{"formula": "monoclinic hafnium dioxide", "sg": "P2₁/c, monoclinic", "case": "Nb substitutional on Hf (Nb_Hf), global-minimum configuration found for each charge state", "xc": "r2SCAN", "remark": "the supercell may bias an open shell's anisotropy; not checked against measurements", "∂E^f/∂ε_biax, (001) plane, tensile ε > 0, q = -1, EF = VBM [meV/%]": -54, "strain derivative of the defect formation energy under uniaxial tension along [100], charge state -1, Fermi level at the VBM [meV/%]": -61}
{"formula": "hafnium zirconate (HfZrO₄)", "sg": "Pc, monoclinic", "case": "N-W pair (N_O–W_Hf), alloy with ordered site occupancies, energetically preferred defect structure taken separately for each charge", "xc": "HSE06", "remark": "the supercell may bias an open shell's anisotropy; not checked against measurements", "slope of the defect formation energy versus biaxial strain in the (001) plane (tensile positive) for charge state 0 [meV/%]": -39, "dE_f/dε (uniaxial stress ∥ [100], tensile ε > 0, q = 0) [meV/%]": -57}
{"formula": "corundum (aluminium oxide)", "case": "F-Zr pair (F_O–Zr_Al), global-minimum configuration found for each charge state", "xc": "DD-r2SCAN", "remark": "the supercell may bias an open shell's anisotropy; not checked against measurements", "∂E^f/∂ε_biax, (001) plane, tensile ε > 0, q = -1, EF = VBM [meV/%]": -592, "strain derivative of the defect formation energy for uniaxial stress along [100] (tensile strain positive), charge state -1, EF at the VBM, minimum over defect orientations [meV/%]": -256, "maximum strain derivative of the defect formation energy over orientations, uniaxial tension along [100], charge state -1, Fermi level at the VBM [meV/%]": -130}
{"formula": "quartz (silicon(IV) oxide)", "sg": "P3₂21, trigonal", "case": "Ga-N pair (Ga_Si–N_O), global-minimum configuration found for each charge state", "xc": "DD-r2SCAN", "remark": "the supercell may bias an open shell's anisotropy; not checked against measurements", "slope of the defect formation energy versus biaxial strain in the (001) plane (tensile positive) for charge state 0 [meV/%]": -69, "dE_f/dε for uniaxial stress ∥ [100] (ε > 0 in tension, q = 0, min. over orientations) [meV/%]": -58, "dE_f/dε for uniaxial stress ∥ [100] (ε > 0 in tension, q = 0, max. over orientations) [meV/%]": 6}
{"formula": "cubic indium sesquioxide", "case": "N-Zn pair (N_O–Zn_In), global-minimum configuration found for each charge state", "xc": "DD-r2SCAN", "remark": "the supercell may bias an open shell's anisotropy; not checked against measurements", "biaxial strain coefficient of the defect formation energy ((001) plane, tensile positive), lowest value over all orientations, charge state +3, Fermi energy at the valence-band edge [meV/%]": -162, "max. slope of formation energy vs. (001) biaxial tensile strain across orientational variants of the defect, q = +3, EF = VBM [meV/%]": -40, "strain derivative of the defect formation energy for uniaxial stress along [110] (tensile strain positive), charge state +3, EF at the VBM, minimum over defect orientations [meV/%]": -75, "maximum strain derivative of the defect formation energy over orientations, uniaxial tension along [110], charge state +3, Fermi level at the VBM [meV/%]": 13}
{"formula": "tetragonal rutile tin(IV) oxide", "case": "Al-Al pair (Al_Sn–Al_Sn), global-minimum configuration found for each charge state", "xc": "HSE06", "remark": "the supercell may bias an open shell's anisotropy; not checked against measurements", "slope of the defect formation energy versus biaxial strain in the (001) plane (tensile positive) for charge state 0 [meV/%]": 142, "dE_f/dε for uniaxial stress ∥ [100] (ε > 0 in tension, q = 0, min. over orientations) [meV/%]": 27, "dE_f/dε for uniaxial stress ∥ [100] (ε > 0 in tension, q = 0, max. over orientations) [meV/%]": 32}
{"formula": "monoclinic ZrO2", "sg": "P21/c", "case": "F on O's site next to Ti on Zr's site, in its lowest form at each charge", "xc": "HSE06", "remark": "the supercell may bias an open shell's anisotropy; not checked against measurements", "∂E^f/∂ε_biax, (001) plane, tensile ε > 0, q = -1, EF = VBM [meV/%]": -61, "strain derivative of the defect formation energy under uniaxial tension along [100], charge state -1, Fermi level at the VBM [meV/%]": -48}
{"formula": "rutile GeO2", "sg": "P42/mnm", "case": "Al on Ge's site next to Al on Ge's site, in its lowest form at each charge", "xc": "HSEsol", "remark": "the supercell may bias an open shell's anisotropy; not checked against measurements", "slope of the defect formation energy versus biaxial strain in the (001) plane (tensile positive) for charge state 0 [meV/%]": -21, "dE_f/dε (uniaxial stress ∥ [100], tensile ε > 0, q = 0) [meV/%]": -5}
{"formula": "β-gallia", "case": "Fe-Zr pair (Fe_Ga–Zr_Ga), global-minimum configuration found for each charge state", "xc": "HSE06", "remark": "the supercell may bias an open shell's anisotropy; not checked against measurements", "∂E^f/∂ε_biax, (001) plane, tensile ε > 0, q = +1, EF = VBM [meV/%]": -162, "strain derivative of the defect formation energy under uniaxial tension along [100], charge state +1, Fermi level at the VBM [meV/%]": -32}
{"formula": "β-Si3N4", "sg": "P63/m", "case": "Hf on Si's site next to a vacancy of N, in its lowest form at each charge", "xc": "DD-r2SCAN", "remark": "the supercell may bias an open shell's anisotropy; not checked against measurements", "slope of the defect formation energy versus biaxial strain in the (001) plane (tensile positive) for charge state 0 [meV/%]": -173, "dE_f/dε for uniaxial stress ∥ [100] (ε > 0 in tension, q = 0, min. over orientations) [meV/%]": -65, "dE_f/dε for uniaxial stress ∥ [100] (ε > 0 in tension, q = 0, max. over orientations) [meV/%]": -32}
{"formula": "rhombohedral lanthanum aluminum oxide", "sg": "R-3c, rhombohedral", "case": "Sr-H pair (Sr_La–Hᵢ), global-minimum configuration found for each charge state", "xc": "DD-r2SCAN", "remark": "rough, as the host's stress is far from linear; the supercell may bias an open shell's anisotropy; depends on the cell's size; not checked against measurements", "∂E^f/∂ε_biax, (001) plane, tensile ε > 0, q = +1, EF = VBM [meV/%]": -32, "strain derivative of the defect formation energy for uniaxial stress along [100] (tensile strain positive), charge state +1, EF at the VBM, minimum over defect orientations [meV/%]": -100, "maximum strain derivative of the defect formation energy over orientations, uniaxial tension along [100], charge state +1, Fermi level at the VBM [meV/%]": 51}
{"formula": "magnesium monoxide (MgO)", "case": "Al-B pair (Al_Mg–B_Mg), global-minimum configuration found for each charge state", "xc": "DD-r2SCAN", "remark": "the supercell may bias an open shell's anisotropy; not checked against measurements", "biaxial strain coefficient of the defect formation energy ((001) plane, tensile positive), lowest value over all orientations, charge state +1, Fermi energy at the valence-band edge [meV/%]": 32, "max. slope of formation energy vs. (001) biaxial tensile strain across orientational variants of the defect, q = +1, EF = VBM [meV/%]": 52, "strain derivative of the defect formation energy for uniaxial stress along [110] (tensile strain positive), charge state +1, EF at the VBM, minimum over defect orientations [meV/%]": -30, "maximum strain derivative of the defect formation energy over orientations, uniaxial tension along [110], charge state +1, Fermi level at the VBM [meV/%]": 79}